First-principles data

According to ωB97X-D3(BJ), gaseous HfCp(OMe) (name: (cyclopentadienyl)(methoxo)hafnium) has a distance from the Hf centre to the nearest ligand C atom of 2.531 Å, a longest Hf(center)–C(ligand) distance of 2.554 Å, a distance between the hafnium and oxygen atoms of 1.904 Å and a Cg–Hf–O angle (Cg = Cp ring centroid) of 179 degrees.

At the ωB97X-D3(BJ) level, gaseous HfCpBr2⁻ (singlet, anion of: dibromo(cyclopentadienyl)hafnium) (remark: a ground state's spin is unsure) shows a distance from the Hf centre to the nearest ligand C atom of 2.295 Å, a longest Hf(center)–C(ligand) distance of 2.533 Å, a distance from the Hf centre to the nearest ligand Br atom of 2.569 Å, a longest Hf(center)–Br(ligand) distance of 2.579 Å, a Br–Hf–Br valence angle of 116 degrees and a lowest value of ∠Br–Hf–Cp of 116 degrees.

At the ωB97X-D3(BJ) level, gaseous HfCpMe2 (name: (cyclopentadienyl)dimethylhafnium) shows a distance from the Hf centre to the nearest ligand C atom of 2.239 Å, a longest Hf(center)–C(ligand) distance of 2.551 Å, a C–Hf–C valence angle of 115 degrees, a lowest value of ∠C–Hf–Cp of 116 degrees and a largest C–Hf–Cp(centroid) angle of 129 degrees.

At the PBE0-D3(BJ) level, gaseous HfCp2Cl2 shows a smallest Hf-C interatomic distance, central atom to ligand of 2.480 Å, a longest Hf-C bond length, centre to ligand of 2.519 Å, a d(Hf-Cl), centre to ligand of 2.398 Å, an IAO atomic charge at the Hf center of 1.22 e and a q_Bader(Hf), central atom of 2.26 e.

According to ωB97X-D3(BJ), gaseous Hf(MeCp)(NMe2)3⁺ (doublet, cation of: tris(dimethylamido)(methylcyclopentadienyl)hafnium) has a distance from the Hf centre to the nearest ligand C atom of 2.468 Å, a longest Hf(center)–C(ligand) distance of 2.515 Å, a distance from the Hf centre to the nearest ligand N atom of 2.006 Å, a longest Hf(center)–N(ligand) distance of 2.249 Å, a smallest MeCp-Hf-N angle of 107 degrees and a largest MeCp-Hf-N angle of 121 degrees.

At the PBE0-D3(BJ) level, gaseous HfCp(OtBu)3 shows a smallest Hf-C interatomic distance, central atom to ligand of 2.533 Å, a longest Hf-C bond length, centre to ligand of 2.542 Å, a d(Hf-O), centre to ligand of 1.919 Å, an IAO atomic charge at the Hf center of 1.46 e and a q_Bader(Hf), central atom of 2.57 e.